Computed values

DFT (r2SCAN) run on rutile (titanium(IV) oxide) finished: bulk modulus = 234 GPa; vs observed: bulk modulus 222 GPa (rutile, 298 K)